Within PET-MAD-S 1.6 (machine-learned potential), Be2STe3Zn2 [Pmm2] (remark: without LO-TO splitting) is found to have a highest zone-center phonon of 509 cm⁻¹.

D022 Pd3V (+1.5% shear, axes [100] and [001]) was studied in DFT-PBEsol, where its magnetic moment equals 0.08 μB per atom.